We ran PBEsol on a (100)-oriented surface of ordered PtGe0.5Si0.5 (Pmn2_1, no. 31) (5.5 Å thin film) and found that its mean distance to the nearest neighbour is 2.405 Å, its distance between the film's outermost nuclei is 3.827 Å and its shortest distance between two atoms is 2.363 Å.
We ran PBE on a (010)-oriented surface of orthorhombic PtSi (Pnma, no. 62) (7.3 Å thin film) and found that its mean distance to the nearest neighbour is 2.396 Å, its distance between the film's outermost nuclei is 5.414 Å and its shortest distance between two atoms is 2.369 Å.
When a (001)-oriented surface of AgHf2 (I4/mmm, no. 139) (11.8 Å thin film) is calculated with PBEsol, the mean distance to the nearest neighbour is 2.949 Å, the distance between the film's outermost nuclei is 9.652 Å and the shortest distance between two atoms is 2.945 Å.
When a (110)-oriented surface of PbInPtNa (F-43m, no. 216) (7.3 Å thin film) is calculated with PBEsol, the mean distance to the nearest neighbour is 2.908 Å, the distance between the film's outermost nuclei is 6.972 Å and the shortest distance between two atoms is 2.755 Å.